DFT results

At the the study of a defect (r2SCAN, against HSE06's band edges) level, Zr on Nb's site in RbNbCl6 (C2/c) shows a peak of the defect's emission of 0.59 eV and a defect's classical barrier to capture of 0.05 eV.